r2SCAN predicts that a Ga atom (bonded to 4 O; 2.87 Å from the defect) at interstitial H (charge -1; as a hydroxyl; nearest metals Zn at 2.5 Å, Zn at 2.5 Å, In at 2.6 Å, Ga at 2.7 Å and Ga at 2.9 Å) in amorphous InGaZnO4 of low density (5.53 g/cm³) (remark: not checked against measurements; a learned potential made the glass; metals trap two of the electrons, and in HSE06 such forms are almost never as stable as charge +1; without the cell's charged background, about 0.2 eV higher per unit of positive charge; with the core hole its sign may differ) has a Ga 1s binding energy shift in the initial-state approximation, relative to the Ga mean in the pristine film of 0.17 eV and a Ga 1s BE shift (initial state only, same atom, defective minus pristine) of 0.13 eV. r2SCAN predicts that a Ga atom (bonded to 4 O; 3.96 Å from the defect) at an O vacancy holding one H (charge -1; as H on metal; the missing O was bonded to 3 Ga; nearest metals Ga at 1.6 Å, Ga at 1.9 Å, Ga at 2.4 Å, Ga at 3.2 Å and Ga at 3.5 Å) in amorphous Ga2O3 (remark: not checked against measurements; a learned potential made the glass; metals trap two of the electrons, and in HSE06 such forms are almost never as stable as charge +1; without the cell's charged background, about 0.2 eV higher per unit of positive charge; with the core hole its sign may differ) has a Ga 1s binding energy shift in the initial-state approximation, relative to the Ga mean in the pristine film of -0.15 eV and a Ga 1s BE shift (initial state only, same atom, defective minus pristine) of -0.01 eV. r2SCAN gives a Ga atom (bonded to 4 O; 3.93 Å from the defect) at an O vacancy (charge 0; the missing O was bonded to 1 In, 1 Ga and 1 Zn; nearest metals Zn at 1.7 Å, In at 2.0 Å, Ga at 2.6 Å, Zn at 3.2 Å and Ga at 3.6 Å) in amorphous mixed oxide of indium, gallium and zinc in the atomic proportions 1:3:2 (remark: not checked against measurements; a learned potential made the glass; with the core hole its sign may differ) a Ga 1s binding energy shift in the initial-state approximation, relative to the Ga mean in the pristine film of -0.25 eV and a Ga 1s BE shift (initial state only, same atom, defective minus pristine) of 0.09 eV.